Calculated properties

| compound | system | functional | remark | ⁷¹Ga quadrupole coupling constant (C_Q) [MHz] |
|---|---|---|---|---|
| amorphous InGaZnO4 quenched at 3 K/ps | Ga atom (bonded to 5 O; 3.71 Å from the defect) at interstitial H (charge -1; as H on metal; nearest metals Zn at 1.6 Å, In at 1.8 Å, In at 3.4 Å, In at 3.4 Å and Zn at 3.4 Å) | HSE06 on r²SCAN geometries | such values missed their lab check; a learned potential made the glass; usually not the lowest form at this charge; includes a lasting rearrangement of the glass | -17.4 |